DFT results

According to GGA-PBEsol, monoclinic (P21/c) Hf0.5Zr0.5O2 with Sc on 12.5% of the cation sites and compensating vacancies on 3.12% of the O sites (clamped to the polar phase's (001) plane at -2% biaxial strain, in its own lowest orientation, one quasi-random Hf14Zr14Sc4O62 cell) (remark: not checked against measurements) has a mean static k value at fixed strain of 17.8, a static permittivity normal to the film at fixed strain, with its long axis along the film's normal and its twofold axis in the film's plane of 15.9, a direction-averaged optical permittivity of 5.06, an ε_min^S (static, smallest principal value) of 15.5, an intermediate principal static κ at fixed strain of 18.7 and a largest principal static dielectric constant at fixed strain of 19.1.

At the r2SCAN meta-GGA level, tetragonal (P42/nmc) HfO2 with Cr on 6.25% of the cation sites and compensating vacancies on 1.56% of the O sites (stress-free, one quasi-random Hf30Cr2O63 cell) (remark: the same calculation in r2SCAN+rVV10 missed its lab check; the tetragonal cell is distorted, and is tetragonal only on average; functionals disagree widely) shows a mean static k value at fixed strain of 45.5, an ε_min^S (static, smallest principal value) of 17.8, an intermediate principal static κ at fixed strain of 35.8 and a largest principal static dielectric constant at fixed strain of 82.9.

According to HSE06 hybrid DFT, polar orthorhombic (space group No. 29) ZrO₂ co-substituted with Gd (12.5% of cation sites) and Ge (6.25% of cation sites) plus compensating O-site vacancies (3.12% of O sites) (zero stress, one Zr₂₆Gd₄Ge₂O₆₂ special quasirandom structure (SQS)) (remark: the polar phase is strongly distorted) has a mean static k value at fixed strain of 31.1, a κ along the long axis a (static, fixed strain) of 21.7, a κ along b (static, fixed strain) of 28.3 and a κ along the polar axis c (static, fixed strain) of 43.4.

At the r2SCAN meta-GGA level, tetragonal (P42/nmc) ZrO₂ co-doped with 6.25 at.% Si and 6.25 at.% Ti (cation basis) (zero stress, one Zr₂₈Si₂Ti₂O₆₄ special quasirandom structure (SQS)) (remark: the same calculation in r2SCAN+rVV10 missed its lab check; the tetragonal cell is distorted, and is tetragonal only on average; the cell is held, and may deform if free) shows a mean static k value at fixed strain of 40.0, an ε_min^S (static, smallest principal value) of 19.3, an intermediate principal static κ at fixed strain of 45.8 and a largest principal static dielectric constant at fixed strain of 54.9.

According to r2SCAN+rVV10, tetragonal (P42/nmc) HfO₂ co-doped with 3.12 at.% Y and 3.12 at.% Ta (cation basis) (zero stress, one Hf₃₀YTaO₆₄ special quasirandom structure (SQS)) (remark: this method missed its lab check; the cell is held, and may deform if free) has a mean static k value at fixed strain of 78.4, an ε_min^S (static, smallest principal value) of 17.9, an intermediate principal static κ at fixed strain of 97.6 and a largest principal static dielectric constant at fixed strain of 119.6.

At the r2SCAN+rVV10 with PBEsol's Born charges and ε∞ level, perovskite SrTiO3 with 1 La for Sr and 1 Na for Sr in 4 formula units (lowest arrangement found, stress-free, space group P1, pseudocubic axes a ≤ b ≤ c, single domain at 0 K and fixed strain) (remark: this method missed its lab check; a very soft mode makes the permittivity uncertain along one axis; functionals disagree over twofold along one direction; functionals disagree on how polar it is; the soft mode is very sensitive to the pseudopotentials; the cell is polar, so this may be a frozen ferroelectric's response; its symmetry isn't settled; omits the quantum motion that keeps real SrTiO3 non-polar) shows an isotropic average of the static dielectric tensor of 930, an a-axis static dielectric constant of 530, a b-axis static k value of 2010 and a static k value in the c direction of 247.

At the DFT-LDA level, La-doped, O-deficient tetragonal ZrO₂ (P42/nmc) with La on 12.5% of cation sites and compensating vacancies on 3.12% of O sites (epitaxial constraint: polar phase (111), biaxial strain 0%, orientation of lowest energy for this phase, 1 SQS, Zr₂₈La₄O₆₂) (remark: the same calculation in r2SCAN+rVV10 missed its lab check) shows a mean static k value at fixed strain of 36.1, a static permittivity normal to the film at fixed strain, with its fourfold axis at about 55° to the film's normal of 31.7, an ε_min^S (static, smallest principal value) of 26.3, an intermediate principal static κ at fixed strain of 33.6 and a largest principal static dielectric constant at fixed strain of 48.4.

According to r2SCAN+rVV10, ZrO₂:Si (6.25 cat%) in the monoclinic P21/c phase (epitaxial constraint: polar phase (111), biaxial strain +1%, orientation of lowest energy for this phase, 1 SQS, Zr₃₀Si₂O₆₄) (remark: not checked against measurements; the monoclinic phase is strongly distorted) has a mean static k value at fixed strain of 30.8, a static relative permittivity perpendicular to the film, strain fixed, long axis ~55° and twofold axis ~55° from the normal, normal in its acute angle of 23.6, a direction-averaged optical permittivity of 4.76, an ε_min^S (static, smallest principal value) of 18.3, an intermediate principal static κ at fixed strain of 26.3 and a largest principal static dielectric constant at fixed strain of 47.9.

At the r2SCAN+rVV10 with PBEsol's Born charges and ε∞ level, perovskite BaTiO3 ((001) film clamped to the lattice of SrVO3, space group P4mm, pseudocubic axes a ≤ b, single domain at 0 K and fixed strain) (remark: this method missed its lab check; the cell is polar, so this may be a frozen ferroelectric's response) shows an isotropic average of the static dielectric tensor of 36.3, a static out-of-plane permittivity of 16.5, an a-axis static dielectric constant of 46.2, a b-axis static k value of 46.2 and a static k value in the c direction of 16.5.

At the GGA-PBEsol level, monoclinic Hf₀.₅Zr₀.₅O₂ (P21/c) with La on 6.25% of its metal sites, 1.56% of its O sites vacant as charge compensation and an extra 1.56% vacant without it (zero stress, one Hf₁₅Zr₁₅La₂O₆₂ special quasirandom structure (SQS)) (remark: not checked against measurements; the gap is narrow, which makes responses unsure) shows a mean static k value at fixed strain of 22.3, a direction-averaged optical permittivity of 6.44, an ε_min^S (static, smallest principal value) of 17.6, an intermediate principal static κ at fixed strain of 22.4 and a largest principal static dielectric constant at fixed strain of 26.9.

At the r2SCAN meta-GGA level, 6.25 cat.% La + 3.12 cat.% Si co-doped tetragonal Hf₀.₅Zr₀.₅O₂ (P42/nmc) with compensating O vacancies on 1.56% of O sites (zero stress, one Zr₁₅Hf₁₄La₂SiO₆₃ special quasirandom structure (SQS)) (remark: the same calculation in r2SCAN+rVV10 missed its lab check; the tetragonal cell is distorted, and is tetragonal only on average) shows a mean static k value at fixed strain of 41.3, an ε_min^S (static, smallest principal value) of 22.4, an intermediate principal static κ at fixed strain of 45.3 and a largest principal static dielectric constant at fixed strain of 56.1.

According to DFT-LDA, anatase TiO2 with 1 Ca for Ti and 1 O vacancy in 8 formula units (lowest arrangement found, stress-free, space group Cm, the ideal anatase cell's axes a ≤ b, single domain at 0 K and fixed strain) (remark: the same calculation in r2SCAN+rVV10 missed its lab check; the anatase cell is probably only metastable; the cell is polar, so this may be a frozen ferroelectric's response) has an isotropic average of the static dielectric tensor of 30.8, an a-axis static dielectric constant of 39.7, a b-axis static k value of 32.5 and a static k value in the c direction of 20.1.

According to GGA-PBEsol, perovskite-type SrTiO₃ in which lanthanum replaces 1 of the strontium atoms and aluminum replaces 1 of the titanium atoms in 4 formula units (lowest-energy configuration found, (001) film under +3% biaxial strain, space group P1, pseudocubic axes with a ≤ b, single domain, constant strain, 0 K) (remark: the same calculation in r2SCAN+rVV10 missed its lab check; for one orientation of the dopants; the cell is polar, so this may be a frozen ferroelectric's response; omits the quantum motion that keeps real SrTiO3 non-polar) has an isotropic average of the static dielectric tensor of 69.6, a static out-of-plane permittivity of 48.3, an a-axis static dielectric constant of 73.3, a b-axis static k value of 87.2 and a static k value in the c direction of 48.3.

According to r2SCAN+rVV10, Sc,Ta-codoped polar orthorhombic HfO₂ (Pca2₁) with 6.25% Sc and 6.25% Ta on the cation sites (zero stress, one Hf₂₈Sc₂Ta₂O₆₄ special quasirandom structure (SQS)) has a mean static k value at fixed strain of 21.5, a κ along the long axis a (static, fixed strain) of 19.2, a κ along b (static, fixed strain) of 23.4 and a κ along the polar axis c (static, fixed strain) of 21.9.

According to DFT-LDA, perovskite SrZrO3 with 6 Ba for Sr in 8 formula units (one quasi-random cell, stress-free, space group P21/m, pseudocubic axes a ≤ b ≤ c, single domain at 0 K and fixed strain) (remark: the same calculation in r2SCAN+rVV10 missed its lab check) has an isotropic average of the static dielectric tensor of 44.1, an a-axis static dielectric constant of 45.7, a b-axis static k value of 46.8 and a static k value in the c direction of 39.8.

At the DFT-LDA level, rocksalt MgO with 2 Mg replaced by Be in a supercell of 16 formula units (one quasi-random cell, (111) film at -1% biaxial strain, space group P1, pseudocubic axes a ≤ b ≤ c, single domain at 0 K and fixed strain) (remark: the same calculation in r2SCAN+rVV10 missed its lab check; r2SCAN+rVV10 misses the rise in permittivity seen in real (Be,Mg)O films) shows an isotropic average of the static dielectric tensor of 9.79, a static out-of-plane permittivity of 9.47, an a-axis static dielectric constant of 9.50, a b-axis static k value of 9.56 and a static k value in the c direction of 10.3.

At the HSE06 hybrid DFT level, polar orthorhombic (Pca21) HfO2 with Zr on 75% of the cation sites, with the dopants filling adjacent cation planes in turn, normal to the polar phase's a axis (stress-free, Zr24Hf8O64 cell) shows a mean static k value at fixed strain of 23.7, a κ along the long axis a (static, fixed strain) of 20.3, a κ along b (static, fixed strain) of 25.7 and a κ along the polar axis c (static, fixed strain) of 25.1.

At the r2SCAN meta-GGA level, t-ZrO₂ (space group P42/nmc) with uncompensated vacancies on 1.56% of the O sublattice (coherent with the polar phase's (001) plane at +2% biaxial strain, in its own energetically preferred orientation, Zr₃₂O₆₃ simulation cell) (remark: the same calculation in r2SCAN+rVV10 missed its lab check; the tetragonal cell is distorted, and is tetragonal only on average) shows a mean static k value at fixed strain of 18.8, a zero-frequency out-of-plane permittivity, strain-clamped, with in-plane fourfold axis of 20.8, an ε_min^S (static, smallest principal value) of 14.7, an intermediate principal static κ at fixed strain of 20.4 and a largest principal static dielectric constant at fixed strain of 21.4.

At the r2SCAN meta-GGA level, Al,Si-codoped m-ZrO₂ (P21/c), 6.25% Al and 3.12% Si per cation site, compensating V_O on 1.56% of O sites (zero stress, one Zr₂₉Al₂SiO₆₃ special quasirandom structure (SQS)) shows a mean static k value at fixed strain of 19.2, an ε_min^S (static, smallest principal value) of 16.6, an intermediate principal static κ at fixed strain of 19.1 and a largest principal static dielectric constant at fixed strain of 21.8.

According to HSE06 hybrid DFT, ZrO₂:Ge (9.38 cat%) in the monoclinic P21/c phase (zero stress, one Zr₂₉Ge₃O₆₄ special quasirandom structure (SQS)) has a mean static k value at fixed strain of 19.1, an ε_min^S (static, smallest principal value) of 16.4, an intermediate principal static κ at fixed strain of 19.5 and a largest principal static dielectric constant at fixed strain of 21.4.

At the r2SCAN+rVV10 level, Be-doped, O-deficient tetragonal ZrO₂ (P42/nmc) with Be on 3.12% of cation sites and compensating vacancies on 1.56% of O sites (epitaxial constraint: polar phase (111), biaxial strain +2%, orientation of lowest energy for this phase, 1 SQS, Zr₃₁BeO₆₃) (remark: this method missed its lab check; the tetragonal cell is distorted, and is tetragonal only on average) shows a mean static k value at fixed strain of 32.7, a static permittivity normal to the film at fixed strain, with its fourfold axis at about 55° to the film's normal of 25.8, an ε_min^S (static, smallest principal value) of 20.2, an intermediate principal static κ at fixed strain of 30.8 and a largest principal static dielectric constant at fixed strain of 47.2.

At the r2SCAN+rVV10 level, polar orthorhombic (Pca21) Hf0.5Zr0.5O2 with Ti on 25% of the cation sites (stress-free, one quasi-random Hf12Zr12Ti8O64 cell) shows a mean static k value at fixed strain of 33.0, a κ along the long axis a (static, fixed strain) of 25.6, a κ along b (static, fixed strain) of 37.8 and a κ along the polar axis c (static, fixed strain) of 35.5.

According to GGA-PBEsol, rutile TiO₂ (monodomain P42/mnm phase in a (001) film, in-plane lattice taken 25% of the way from unstrained to that of RuO₂, ideal rutile axes a ≤ b, fixed cell at 0 K) (remark: the same calculation in r2SCAN+rVV10 missed its lab check; functionals disagree over twofold along one direction; undoped rutile TiO2 comes out much too soft) has an isotropic average of the static dielectric tensor of 483, a static out-of-plane permittivity of 830, an a-axis static dielectric constant of 310, a b-axis static k value of 310 and a static k value in the c direction of 830.

At the r2SCAN meta-GGA level, Hf₀.₅Zr₀.₅O₂ with the monoclinic P21/c structure, Y acceptors on 6.25% of the cation sublattice, O-site vacancies (1.56%) providing charge compensation (epitaxial constraint: polar phase (111), biaxial strain 0%, orientation of lowest energy for this phase, 1 SQS, Hf₁₅Zr₁₅Y₂O₆₃) (remark: not checked against measurements; the monoclinic phase is strongly distorted) shows a mean static k value at fixed strain of 25.5, a static relative permittivity perpendicular to the film, strain fixed, long axis ~55° and twofold axis ~55° from the normal, normal in its acute angle of 23.5, a direction-averaged optical permittivity of 4.62, an ε_min^S (static, smallest principal value) of 17.3, an intermediate principal static κ at fixed strain of 24.0 and a largest principal static dielectric constant at fixed strain of 35.3.